First-principles data

At the r²SCAN+rVV10 level, Ba2SrZn2P4 [C2/m] shows a C44 of 38.5 GPa, a C55 of 38.9 GPa, a C66 of 33.2 GPa, a C15 of 2.2 GPa, a C25 of -0.3 GPa and a C35 of 8.4 GPa.
At the r²SCAN level, YBiO2F2 [P-4m2] shows a C11 of 197 GPa, a C12 of 132 GPa, a C13 of 77.1 GPa, a C33 of 222 GPa, a C44 of 26.2 GPa and a C66 of 83.0 GPa.
At the r²SCAN level, tetragonal Ba2AgPtO6 [I4/m] shows a C16 of -3.0 GPa.
According to r²SCAN, CuZnPtO4 [Imma] has a C11 of 247 GPa, a C12 of 114 GPa, a C13 of 133 GPa, a C22 of 321 GPa, a C23 of 134 GPa and a C33 of 213 GPa.
At the r²SCAN+rVV10 level, BaCu2SnSe3S [P1] shows a C45 of 0.6 GPa, a C46 of 3.5 GPa and a C56 of 4.6 GPa.
At the r²SCAN level, hexagonal Y3CrAl3Si2 [P-62m] shows a C11 of 169 GPa, a C12 of 39.7 GPa, a C13 of 56.5 GPa, a C33 of 178 GPa and a C44 of 91.5 GPa.
According to r²SCAN+rVV10, triclinic C10H14INO3 [P-1] has a C24 of 1.7 GPa, a C25 of -0.9 GPa, a C26 of -1.2 GPa, a C34 of -1.3 GPa, a C35 of 1.8 GPa and a C36 of 1.2 GPa.
At the r²SCAN level, monoclinic Ba8PtSi2O14 [C2/m] shows a C44 of 22.5 GPa, a C55 of 41.3 GPa, a C66 of 44.3 GPa, a C15 of 14.0 GPa, a C25 of 6.6 GPa and a C35 of 4.6 GPa.
According to r²SCAN+rVV10, orthorhombic La2NiBi [Pnma] has a C11 of 95.1 GPa, a C12 of 38.3 GPa, a C13 of 36.2 GPa, a C22 of 90.7 GPa, a C23 of 35.1 GPa and a C33 of 74.8 GPa.
At the r²SCAN level, rhombohedral Ti3Ta3Sn2 [R32] shows a C11 of 209 GPa, a C12 of 114 GPa, a C13 of 129 GPa, a C33 of 170 GPa, a C44 of 50.3 GPa and a C14 of 17.0 GPa.
According to r²SCAN+U, Zn3Fe4Mo6O24 [P-1] has a C45 of -0.5 GPa, a C46 of -1.3 GPa and a C56 of 5.3 GPa.
At the r²SCAN+U level, triclinic Er2Co(SO4)2(TeO3)2 [P-1] shows a C45 of 3.5 GPa, a C46 of -4.0 GPa and a C56 of 7.2 GPa.
At the r²SCAN level, monoclinic Y4TiO4Se4 [C2/m] shows a C46 of 0.2 GPa.
At the r²SCAN level, Ir2Cu3Zn3 [Pmmm] shows a C11 of 316 GPa, a C12 of 72.9 GPa, a C13 of 184 GPa, a C22 of 306 GPa, a C23 of 176 GPa and a C33 of 221 GPa.
At the r²SCAN+rVV10 level, BaSr5Te6 [C2/m] shows a C11 of 63.8 GPa, a C12 of 18.0 GPa, a C13 of 25.6 GPa, a C22 of 63.9 GPa, a C23 of 25.6 GPa and a C33 of 56.1 GPa.
At the r²SCAN level, MnPd6Sb2 [C2/m] shows a C11 of 182 GPa, a C12 of 120 GPa, a C13 of 117 GPa, a C22 of 164 GPa, a C23 of 114 GPa and a C33 of 211 GPa.